compound  case  method  remark  work function φ [eV]
ZnSc$_{2}$S$_{4}$  2D form, constrained to the ZnAl$_{2}$S$_{4}$ lattice  hybrid DFT (HSE06)  doubtful: this k-mesh is coarse for a metal  7.34